1. MoZrVTe6 (Cm): rVV10 formation energy -0.3 eV/atom
2. Sr₂Cr₃As₂O₂ (I4/mmm), (100)-layered antiferromagnetic order: PBEsol volume 16 Å³/atom
3. Cd₂ZnSSe₂ (Cmc2₁), uniaxial strain ∥ [100]: +1.2%: HSE06 longest distance from Se to its first shell of neighbours 2.664 Å, mean transverse strain -0.406 %
4. Ti₂Ge₂Te₇ (C2/m): r²SCAN-L (remark: doubtful: it includes the strain energy of another functional's geometry) formation energy -0.2 eV/atom
5. Hf2Ta5 (I4/mmm): PBEsol volume 19 Å³/atom
6. Pb₃MoO₆ (C2/m), -2% isotropic strain within the (001) plane: HSE12s calculated smallest direct gap 2.121 eV, median energy of the optical transitions 5.857 eV
7. Rh₃ReAs₄ (Pm): MACE-MPA-0 (machine-learned potential) bulk modulus 172 GPa
8. PbGeBr₄ (P2/m): HSE06 calculated band gap 3.0 eV